Calculated properties

[WC] AgAlTe2 (space group Pna2_1, orthorhombic): theoretical energy band gap = 1.2 eV [observed: AgAlTe2 (chalcopyrite, I-42d): band gap 2.2 eV]
[r2SCAN+SOC] Ca2LaIn9 (space group I4/mmm, tetragonal), I4/mmm configuration, 56% heteroatomic pairs: theoretical energy band gap = 0.0 eV
[PBEsol+DMFT] Nb4GaTe8 (space group F-43m, cubic): theoretical energy band gap = 0.0 eV
[PBEsol] TiIn3C3 (space group P6_3/mmc, hexagonal): theoretical energy band gap = 0.0 eV